Calculated properties

Crystal	System	Method	Smallest N-Hf-allyl angle [degrees]	Largest N-Hf-allyl angle [degrees]
gaseous Hf(allyl)(NMe2)3⁻	doublet, anion of: (allyl)tris(dimethylamido)hafnium	ωB97X-D3(BJ)	109	124